Calculated properties

HSE06 predicts that tellurium atom replacing sulfur in a free-standing 1T-HfS<sub>2</sub> monolayer (remark: a lower bound, as the guest's own compounds aren't counted; not checked against measurements) has a ΔH<sub>f</sub>(q = 0), Hf-rich, Te referenced to its elemental solid of -1.45 eV and a ΔH<sub>f</sub>(q = 0), S-rich, Te referenced to its elemental solid of 1.21 eV.

r²SCAN+rVV10 predicts that substitutional O at an inner S site in a freestanding TiS<sub>3</sub> monolayer (remark: a lower bound, as the guest's own compounds aren't counted; not checked against measurements) has an E<sub>f</sub> (q = 0, Ti-rich, μ_O from O<sub>2</sub> gas) of -3.06 eV and an E<sub>f</sub> (q = 0, S-rich, μ_O from O<sub>2</sub> gas) of -1.57 eV.

HSE06 predicts that the Nb-on-W substitutional defect in suspended monolayer 2H-WSe<sub>2</sub> subjected to 2% equibiaxial tension (remark: a lower bound, as the guest's own compounds aren't counted; not checked against measurements) has a ΔE<sub>f</sub>, neutral charge state, W-rich, Nb supplied by bcc Nb of -1.04 eV and a ΔE<sub>f</sub>, neutral charge state, Se-rich, Nb supplied by bcc Nb of -2.95 eV.

rev-vdW-DF2 gives S-site O in free-standing 2H-MoS<sub>2</sub> single layer (remark: a lower bound, as the guest's own compounds aren't counted; not checked against measurements) an E<sub>f</sub> (q = 0, Mo-rich, μ_O from O<sub>2</sub> gas) of -2.70 eV and an E<sub>f</sub> (q = 0, S-rich, μ_O from O<sub>2</sub> gas) of -1.36 eV.

rev-vdW-DF2 gives Ta on Mo's site beside a vacancy of Se in free-standing monolayer 2H-MoSe2 (remark: not checked against measurements) a formation energy when neutral (from bcc Ta, bcc Mo and solid Se) of 2.41 eV.

r²SCAN+rVV10 predicts that substitutional defect (CH<sub>3</sub>)_N in an unsupported h-BN monolayer (remark: the same atoms are lower as another defect; depends on the cell's size; a lower bound, as the guest's own compounds aren't counted; not checked against measurements) has a neutral formation energy, B-rich, with C from graphite and H from H<sub>2</sub> gas of 0.79 eV and a neutral formation energy, N-rich, with C from graphite and H from H<sub>2</sub> gas of 3.48 eV.

r²SCAN+rVV10 predicts that nickel atom replacing platinum in a free-standing 1T-PtS<sub>2</sub> monolayer (remark: not checked against measurements) has a formation energy when neutral (from fcc Ni and fcc Pt) of 0.47 eV.

HSE06 gives V_Mo–H_ad complex, free-standing 2H-MoTe<sub>2</sub> monolayer (remark: the same atoms are lower as another defect; a lower bound, as the guest's own compounds aren't counted; not checked against measurements) an E<sub>f</sub> (q = 0, Mo-rich, μ_H from H<sub>2</sub> gas) of 4.22 eV and an E<sub>f</sub> (q = 0, Te-rich, μ_H from H<sub>2</sub> gas) of 3.22 eV.

HSE06 predicts that H adatom on free-standing monolayer GaSe (remark: the same atoms are lower as another defect; not checked against measurements) has a neutral defect formation energy referenced to H<sub>2</sub> gas of 1.98 eV.

rev-vdW-DF2 predicts that Y_W+V_S defect complex in free-standing 2H-WS<sub>2</sub> single layer (remark: a lower bound, as the guest's own compounds aren't counted; not checked against measurements) has an E<sub>form</sub> (neutral, W-rich, hcp Y reservoir) of 1.98 eV and an E<sub>form</sub> (neutral, S-rich, hcp Y reservoir) of 0.73 eV.

HSE06 gives Cd substituting for In in free-standing monolayer InSe (remark: not checked against measurements) a formation energy when neutral (from hcp Cd and solid In) of 1.01 eV.

r²SCAN+rVV10 gives S substituting for O in free-standing monolayer SnO (remark: a lower bound, as the guest's own compounds aren't counted; not checked against measurements) an E^f[D^0] at the Sn-rich limit, with α-S as the S reservoir of 0.02 eV and an E^f[D^0] at the O-rich limit, with α-S as the S reservoir of 2.65 eV.